wurtzite-structure GaN containing 33.3 at.% zinc and 16.7 at.% tantalum relative to total cations, stress-free, single Ga24Zn16Ta8N48 special quasirandom structure, lowest-barrier path found without constraints for polarization reversal in 48 formula units by PBEsol (remark: not checked against measurements) -> switching barrier 52.3 meV per formula unit
aqueous conversion of [Zr(H3SiO4)(OH)3(H2O)2] (distorted octahedral, singlet, ligand bound by 1 O, protonated at O ×3) to [Zr(H3SiO4)(OH)3(H2O)3] (capped trigonal prismatic, singlet, ligand bound by 1 O, protonated at O ×3), balanced by liquid water; ligand, in any protonation state: silicate by r2SCAN-D4/SMD//B3LYP-D4 with no outer waters (remark: not checked against measurements) -> standard Gibbs energy change at 25 °C 38.2 kJ/mol
amorphous Ta2O5 with 4.7 OH/nm², tricarbonyl(trimethylenemethane)ruthenium adsorbed on a full inhibitor layer of butanethiol (bound by BuSH + OH* → C4H9S* + H2O; 3.1 per nm²), less one molecule per cell,, slab cell with a surface area of 1.27 nm² by transition-state theory on optB88-vdW//r2SCAN+rVV10 (remark: not checked against measurements; one patch of a glass that a learned potential made; the slab has a lower form; with estimated vibrations) -> Arrhenius activation energy of molecular desorption (250 °C) 1.14 eV, log10 of the rate constant of molecular desorption in s⁻¹ (150 °C) 4.0, log10 of the rate constant of molecular desorption in s⁻¹ (250 °C) 6.6, log10 of the rate constant of molecular desorption in s⁻¹ (350 °C) 8.3
amorphous InGaZnO4 (a-InGaZnO4), O atom (neighbours In at 2.06 Å (which has 4 O), Zn at 2.16 Å (5 O), In at 2.21 Å (6 O), In at 2.24 Å (6 O)), no defects, quench #8 by LAK ΔSCF on r2SCAN geometries (remark: not checked against measurements; a learned potential made the glass) -> core-level O 1s binding-energy shift (relative to its element's mean in the defect-free film) -0.50 eV
HfO2 [Pca2_1, orthorhombic], interstitial Ag (Ag_i) diffusion, path: the lowest for long-range travel along one line, charge 0 by PBEsol (remark: not checked against measurements) -> migration barrier 1.05 eV
elementary step SiClI3* → SiI3* + Cl* on the Si-terminated (011) surface of PtSi (axes b < a < c) by harmonic transition-state theory on optB88-vdW//rev-vdW-DF2 (remark: the same calculation in rev-vdW-DF2 missed its lab check on barriers; the path may rise further; it probably has a faster way to split; only an estimate, as no saddle converged) -> log10 of the reaction probability per collision from the gas (300 °C) 0.0
Ir [Fm-3m, cubic], substitutional Cu (CuIr) by optB86b-vdW on r2SCAN geometries (remark: not checked against measurements) -> solution energy (against bulk Cu) 0.44 eV
gas-phase reaction MgCl(OMe) → MgCl + OMe by CCSD(T)//PBE0-D3(BJ) (remark: not checked against measurements) -> bond dissociation enthalpy at 298 K 398.2 kJ/mol
AlN, N antisite on the Al site (NAl), μ_tot(q = 0) = 0 μB, μ_tot(q = -1) = 1 μB, q = -1 in a metastable atomic configuration by HSE06 (remark: a lower electronic state was found; other motions may carry the capture; such barriers missed their lab check, and real ones can be far lower) -> Marcus capture barrier (hole capture at charge -1) 0.17 eV
gas-phase reaction e + Se(CF3) → Se⁺ + CF3 + 2e by PBE0-D3(BJ)//ωB97X-D3(BJ) (remark: not checked against measurements) -> thermochemical threshold energy at 0 K 12.32 eV
a 2-atom Mo cluster on fluorinated α-Al2O3(0001), with 15.3 bridging F per nm², lowest form found, unreacted with the surface by rev-vdW-DF2 (remark: the same calculation in r2SCAN+rVV10 missed its lab check) -> binding energy per atom against isolated adatoms (positive if bound) 2.20 eV, energy to detach one atom as an isolated adatom 4.41 eV, energy per atom relative to the bulk metal 4.41 eV, binding energy per atom against free atoms (positive if bound) 2.35 eV
reaction in which the F⁻ anion, accompanied by the NH4⁺ cation, splits the Si–C bond of Si(OH)3–CH3 (a cluster model of a low-dielectric-constant organosilicate) in water, 3 further explicit waters, etchant at 1 mol/L, its parts already together, an alternative to the lowest path found, dissociative path by ωB97M-V/C-PCM//B3LYP-D4 (remark: this method missed its lab check; rough, as a constrained structure stands in for a saddle) -> Gibbs energy barrier at 25 °C (largest rise from the reactants or any minimum reached first) 197.2 kJ/mol